Computed values

hexagonal CsAgS (space group P63/mmc)
functional: r2SCAN
hole eff. mass (directional harmonic avg.): 0.270 m_e

tetragonal TaIrCoNi (space group I-4m2), cell parameters taken from TaIrPtNi
functional: MACE-MPA-0 (machine-learned potential)
remark: without LO-TO splitting
ω_max(Γ): 161 cm-1